DFT results

[r2SCAN meta-GGA] amorphous In-Ga-Zn oxide (In:Ga:Zn = 3:1:1), In atom (bonded to 6 O; 3.89 Å from the defect) at an O vacancy with one H 2.8 Å away (charge -1; as H on metal; the missing O was bonded to 3 In and 1 Ga; the metals nearest to the vacant site are Ga at 1.4 Å, In at 2.0 Å, In at 2.5 Å, In at 3.6 Å and Ga at 3.9 Å) (remark: such values missed their lab check, which had only other elements; a learned potential made the glass; metals trap two of the electrons, and in HSE06 such forms are almost never as stable as charge +1): quadrupole coupling C_Q of ¹¹⁵In = 163 MHz, field-gradient asymmetry η = 0.78
[HSE06 hybrid DFT] θ-Al2O3, Hf substituting for Al, charge 0, spin 1/2, on the Al site with 6 O at a mean 1.93 Å, about Cs symmetry, nucleus: Al with 4 O at 1.76 to 1.79 Å, 3.0 Å from the atom with the most spin, mean of 2 alike: net spin on the atom (in its Voronoi cell) = 0.087 electrons, net s spin on the atom (in its PAW sphere) = 0.002 electrons, net p spin on the atom (in its PAW sphere) = 0.009 electrons, net d spin on the atom (in its PAW sphere) = 0.010 electrons
[harmonic transition-state theory on r2SCAN+rVV10//rev-vdW-DF2] the reaction MoCl4* + Si* → MoCl3* + SiCl* on Si-terminated tetragonal MoSi2(112) precovered with 16.9 Si per nm², 1.24 nm² cell (remark: the same calculation in rev-vdW-DF2 missed its lab check on clean surfaces' barriers; the surface itself rearranges; the layer rearranges into a lower form than its reference; the layer has a lower arrangement that the search missed; may be too fast, as any rise to the separated fragments isn't counted): log10 of the forward rate constant in s⁻¹ (200 °C, per site at unit coverages) = 9.1, log10 of the forward rate constant in s⁻¹ (300 °C, per site at unit coverages) = 9.8, log10 of the forward rate constant in s⁻¹ (400 °C, per site at unit coverages) = 10.4
[r2SCAN+rVV10] porous organosilicate glass (SiCOH) with two methyl groups to three Si (modelled as Si27C18O45H54), reaction Si-CH3 + CH3OH → Si-OCH3 + CH4 of one molecule with one Si-CH3 bond, at one 1.85 Å bond picked for a low product, with the attacked Si bonded to 3 O and 1 C, and the leaving C to 3 H and 1 Si at angles of 111°, 111° and 112° to the bond (remark: not checked against measurements; the glass is a bond-switching model): energy of the molecule beside the bond before it reacts (relative to the free gas and the empty glass) = -0.44 eV
[r2SCAN meta-GGA] amorphous 2:1:2 indium-gallium-zinc oxide, O atom (bonded to 2 Ga and 1 Zn; 3.27 Å from the defect) at interstitial H (charge +1; as a hydroxyl; nearest metals In at 2.6 Å, Zn at 2.7 Å, In at 2.7 Å, Ga at 2.7 Å and In at 3.0 Å) (remark: such values missed their lab check; a learned potential made the glass): quadrupole coupling C_Q of ¹⁷O = 5.43 MHz, field-gradient asymmetry η = 0.24
[HSE06-D3(BJ)//r2SCAN+rVV10] dimerized Si(100)-(2×1) with one terminal Si-Cl bond per dimer atom, etch step (*Si)2(*SiCl)SiCl → the surface without it + SiCl2(g) (SiCl2 leaving, with its neighbour's Cl; doped with As; As in place of a subsurface Si, two bonds from the site), 1.18 nm² slab model (remark: for the first to leave a perfect terrace; for very heavy doping, and the dopant's effect is uncertain by about 0.1 eV; its electronic state is in doubt; its k-points omit Γ, so the gap may be too wide): theoretical gap of the thin slab with its surface states (after the step, with any gaseous product gone) = 0.43 eV, highest occupied level of the slab (after the step, with any gaseous product gone, relative to vacuum) = -5.59 eV, lowest unoccupied level of the slab (after the step, with any gaseous product gone, relative to vacuum) = -5.16 eV
[r2SCAN on r2SCAN+rVV10 geometries] free-standing (001) slab of polar orthorhombic (Pca21) Hf0.5Zr0.5O2 with 6 cation layers, polar axis: c, cation order: alternating Hf/Zr planes, cell: 1×2 (53 Å²), adsorbates per cell: 1 OH⁻ (positive face) and 1 H⁺ (negative face) (remark: not checked against measurements; includes the effect of the field from its faces' net charge; rough, as the bare film leaves this phase): energy change from the bare film (per pair of charges put on the faces, taking up H2O, negative if favorable) = 0.285 eV
[DD-PBE0 on HSE06 geometries] hexagonal La2O3 in No. 164, pair made of Si substituting for La and Ge substituting for La, charge -1, spin 1/2, about C1 symmetry, nucleus: O with 3 La at 2.24 to 2.32 Å, 3.15 Å from the atom with the most spin (remark: this charge is never the stable one): isotropic ¹⁷O hyperfine coupling a = -12.3 MHz, axial ¹⁷O hyperfine coupling b (A∥ = a + 2b) = -2.23 MHz, quadrupole coupling eQVzz/h of ¹⁷O = 1.06 MHz, net spin on the atom (in its Voronoi cell) = 0.025 electrons
[r2SCAN meta-GGA] crystalline GaAlAs2 (P-4m2) with 6.8×10²⁰ cm⁻³ of Cd impurities at 6.25% Ga-site occupancy, ordered alloy, neutral dopants in a periodic supercell, undoped r2SCAN lattice parameters, without SOC (remark: the same calculation in HSE06 missed its lab check): theoretical change in the band gap (undoped host with as many holes in jellium) = 0.013 eV, rise of the absorption edge (undoped host with as many holes in jellium) = 0.275 eV, optical effective mass (undoped host with as many holes in jellium) = 0.486 m_e, unscreened plasma energy (undoped host with as many holes in jellium) = 1.39 eV
[PBEsol on r2SCAN geometries] hexagonal VN in No. 187, Rh substituting for N (remark: not checked against measurements; may not be converged with the cell's size): solution energy (against bulk Rh and N2) = 9.56 eV
[HISS] N vacancy with added F near the interface of h-BN on monolayer MoS2, 1.8 Å into the h-BN from interface 1 (remark: one site in one model; includes a wider rearrangement of the stack; its depth differs with its charge; not checked against measurements): binding energy (positive if bound) relative to a free F atom (Fermi level at the CBM of monolayer MoS2) = 5.18 eV
[HSE06 hybrid DFT] monoclinic ZrO2 in No. 14, pair made of Ge substituting for Zr and Ge substituting for Zr, minimum-energy configuration at every charge state (remark: the supercell may bias an open shell's anisotropy; not checked against measurements): lowest principal value of the elastic dipole (positive if it expands the crystal) (charge +1, Fermi level at the valence band top) = -24.3 eV, middle principal value of the elastic dipole (positive if it expands the crystal) (charge +1, Fermi level at the valence band top) = -11.6 eV, highest principal value of the elastic dipole (positive if it expands the crystal) (charge +1, Fermi level at the valence band top) = 5.9 eV
[ωB97X-D3(BJ)] RuCl4···(CH3)3CNH2 reactant complex on the gas-phase protonolysis pathway to Ru((CH3)3CNH)Cl3 + HCl, singlet state (remark: spin-contaminated): Ru-Cl distance (bond that the reaction breaks) = 2.23 Å, Ru-Cl Mayer bond order (bond that the reaction breaks) = 1.01, H-N distance (bond that the reaction breaks) = 1.02 Å, H-N Mayer bond order (bond that the reaction breaks) = 0.94, Ru-N distance (bond that the reaction forms) = 2.16 Å, Ru-N Mayer bond order (bond that the reaction forms) = 0.49
[PBEsol on rescaled r2SCAN geometries] Al3Hf in I4/mmm, free-standing 0.79 nm diameter [110] nanowire, D022 structure, 16 atoms per repeat, as Al12Hf4 (remark: this method missed its lab check on elements' work functions; run without spin, though it may be magnetic): work function = 3.91 eV
[r2SCAN meta-GGA] hexagonal NbN in No. 187, Ga diffusing by the vacancy mechanism, on the Nb sublattice, in a pair with one Nb vacancy: Bader charge of Ga (in the lowest state) = 1.35 e, magnetic moment of Ga (in the lowest state) = 0.03 μB, relaxation volume (in the lowest state) = -2.5 Å³, shortest Ga-N distance (in the lowest state) = 1.90 Å
[r2SCAN on r2SCAN+rVV10 geometries] Hf2Si2O5N2 with an amorphous structure, reaction Si-N + H2 → Si-H + H-N of one molecule with one Si-N bond, minimum from a search over such bonds (remark: the same calculation in r2SCAN+rVV10 missed its lab check on reaction energies; a learned potential made the glass; the search is unsure in glasses with a metal): reaction energy (from the free gas and the empty glass, negative if favourable) = -1.14 eV
[PBEsol on rescaled RPBE geometries] cubic Co in No. 225, one sulfur atom captured by a single vacancy, ferromagnetic state, vacancies in thermodynamic equilibrium, S2 pressure of 1 bar, provided no compound precipitates (remark: not checked against measurements; it has a very soft mode at the vacancy, so its vibrations are rough; beyond the dilute limit, so only a formal value): log10 of the solubility in S atoms per host atom (100 °C) = 5.2, log10 of the solubility in S atoms per host atom (400 °C) = 1.7, log10 of the solubility in S atoms per host atom (800 °C) = 0.2
[r2SCAN+rVV10//rev-vdW-DF2] reaction Ru(PhEt)(chd)* → Ru(cyclo[CH2CHCHCHCHCH])(PhEt)* + H* on Ru(10-15) precovered with 5.9 NH per nm², 1.69 nm² cell, PhEt: ethylbenzene, chd: 1,3-cyclohexadiene (remark: the same calculation in rev-vdW-DF2 missed its lab check on clean surfaces' barriers; a bond is so stretched that an adsorbate may be little more than its pieces; the layer rearranges into a higher form than its reference, and a lower one may exist; an adsorbate's ring lies on the surface, and has nearly left its metal; it may split as it lands; the barrier may be far too high, as the path may not begin at the reactant's lowest pose; the search may have missed a lower arrangement of the layer; the barrier may be too low, as DFT didn't follow the whole path): activation barrier from the adsorbed reactant = 0.61 eV
[harmonic transition-state theory on rev-vdW-DF2] dissociation of adsorbed SiH3Cl into SiH2Cl* and H* on Si-terminated TaSi2(10-12) bearing 3.9 N(CH3)2 per nm², lateral cell area: 1.53 nm² (remark: this method missed its lab check on clean surfaces' barriers; the surface itself rearranges; the layer rearranges into a higher form than its reference, and a lower one may exist; the saddle has no imaginary mode on a rigid slab): log10 of the backward rate constant in s⁻¹ (300 °C, per site at unit coverages) = 7.4
[r2SCAN+rVV10] PH3 on β-Si3N4(10-10) with surface coverages of 4.5 NH2/nm² and 4.5 NH/nm², molecular adsorbate, areal density 0.76 nm⁻²: deformation energy of the surface = 0.02 eV, deformation energy of the adsorbate = 0.00 eV, interaction energy of the deformed adsorbate and surface = -0.34 eV, nonlocal dispersion term of the adsorption energy = -0.17 eV, zero-point energy change on adsorption = 0.04 eV, highest harmonic wavenumber of the adsorbate = 2398 cm-1
[rev-vdW-DF2] 6-atom Sb cluster on hydroxylated monoclinic HfO2(-111), with 2.3 terminal OH and 2.3 bridging OH per nm², no chemical reaction with the support (remark: the same calculation in r2SCAN+rVV10 missed its lab check): energy of the heaped or upright form less the flat-lying form = -1.63 eV
[DD-PBE0 on HSE06 geometries] bixbyite In2O3 in No. 206, pair made of N substituting for O and N substituting for O, charge state +2, total spin 1, approximate point group C2 (remark: such values missed their lab check; not corrected for spin contamination): zero-field splitting D (spin-spin part only) = 20836 MHz, size of the zero-field splitting E (spin-spin part only) = 233 MHz
[GGA-PBEsol] hydroxylated α-cristobalite SiO2(101) (single silanols, 4.9 OH/nm²), band of the torsion of OH bonded to Si (2 modes per cell) at the reacting site after the step O-H* + Hf(OMe)4 → O-Hf(OMe)3* + MeOH, A_cell = 1.6 nm² (remark: not checked against measurements; the product may have lower forms; rough, from few k-points): infrared intensity (per cell, summed over both in-plane directions) = 22 km/mol
[DD-PBE0 on HSE06 geometries] diamond-cubic Ge in Fd-3m, N on Ge's site next to interstitial O, at the measured lattice, charge 0, spin 1/2, about C1 symmetry, nucleus: N with 3 Ge at 1.92 to 1.97 Å, part of the defect, 3.03 Å from the atom with the most spin: isotropic ¹⁴N hyperfine coupling a = 39.2 MHz, axial ¹⁴N hyperfine coupling b (A∥ = a + 2b) = 3.60 MHz, quadrupole coupling eQVzz/h of ¹⁴N = -3.40 MHz, net spin on the atom (in its Voronoi cell) = 0.093 electrons